First-principles data

DFT (r2SCAN) run on Pb3SnCd2Se6 in P-3m1 finished: density ρ = 7.414 g/cc, average nearest-neighbor distance ⟨d_NN⟩ = 2.964 Å, a = 4.239 Å, lattice constant c = 41.41 Å, average distance from the Se site to its 6 nearest neighbors = 2.997 Å
DFT (r2SCAN) run on Nb8Rh in #69 finished: density ρ = 8.958 g/cc, average nearest-neighbor distance ⟨d_NN⟩ = 2.794 Å, a = 4.614 Å, unit cell dimension b = 9.846 Å, lattice constant c = 13.81 Å, average distance from the Rh site to its 8 nearest neighbors = 2.811 Å
hybrid DFT (HSE06) run on CsKMg2BiSb in Aem2 finished: density ρ = 4.232 g/cc, average nearest-neighbor distance ⟨d_NN⟩ = 3.209 Å, a = 9.830 Å, unit cell dimension b = 9.829 Å, lattice constant c = 17.91 Å, d_avg (Cs site to first-shell neighbours) = 4.054 Å
DFT (PBEsol) run on V3NbCo2 in P4/mmm finished: density ρ = 7.863 g/cc, average nearest-neighbor distance ⟨d_NN⟩ = 2.531 Å, a = 2.998 Å, lattice constant c = 8.544 Å, average distance from the Co site to its 14 nearest neighbors = 2.691 Å